Calculated properties

According to a mean-field microkinetic model on optB88-vdW//rev-vdW-DF2 (worse than guessing on published processes), thermal ALD of Pt on Pt(111) from Pt(MeCp)(CH3)3, then O2, then H2 (doses: 10 Pa for 2 s then 100 Pa for 10 s then 100 Pa for 10 s, with 5 s purges) (remark: this model missed its lab check; the model has no sink for the precursor's carbon, so any that stays limits growth; no growth of Pt, with solid C favoured; that may be false, as this functional puts deposition too far uphill) has a net growth per cycle (GPC) of Pt at 100 °C of 0.00 atoms/nm².